{"compound": "AgCuCdSnSe4", "space_group": "No. 82", "method": "HSE06 + spin-orbit coupling", "largest eigenvalue of the hole effective mass tensor [m₀]": 0.83, "DOS effective mass m*_DOS (holes) [m₀]": 0.50, "effective density of states for holes at T = 300 K [cm⁻³]": 9e+18}
{"compound": "CrMo2S4", "space_group": "No. 15", "method": "HSE", "largest eigenvalue of the hole effective mass tensor [m₀]": 6.2, "DOS effective mass m*_DOS (holes) [m₀]": 5.7, "effective density of states for holes at T = 300 K [cm⁻³]": 3.4e+20}
{"compound": "skippenite (Bi2TeSe2)", "method": "HSE06 + spin-orbit coupling", "largest eigenvalue of the hole effective mass tensor [m₀]": 1.1, "DOS effective mass m*_DOS (holes) [m₀]": 0.66, "effective density of states for holes at T = 300 K [cm⁻³]": 1.3e+19}
{"compound": "Cu2ZnSnTeSe3", "space_group": "No. 8", "method": "HSE06 + spin-orbit coupling", "largest eigenvalue of the hole effective mass tensor [m₀]": 1.5, "DOS effective mass m*_DOS (holes) [m₀]": 0.42, "effective density of states for holes at T = 300 K [cm⁻³]": 6.8e+18}